Simulation summary

## La₄Bi₂AsTe (space group P2/m, no. 10)
r2SCAN+rVV10 results
shear modulus: 33.9 GPa
Young's modulus: 85.5 GPa
Poisson ratio: 0.26
density: 7.21 g/cm³
hydrostatic bulk modulus: 59.7 GPa
universal anisotropy index: 1.7

## Zr4Sb3 (space group I-43d)
DFT (r2SCAN) results
shear modulus: 59.6 GPa
Young's modulus: 152 GPa
Poisson ratio: 0.27
density: 7.52 g/cm³
hydrostatic bulk modulus: 111 GPa
universal anisotropy index: 0.43